{"formula": "rhombohedral Hf2WTiC4(11-20) surface", "sg": "#160", "case": "7.9 Å slab", "xc": "DFT-LDA", "E_vac − EF [eV]": 3.79}